Calculated properties

formula; space group; method; remark; enthalpy of formation [eV/atom]
Mg2GeSiO6; R3, no. 146; DFT-PBE; doubtful: it includes the strain energy of another functional's geometry; -2.34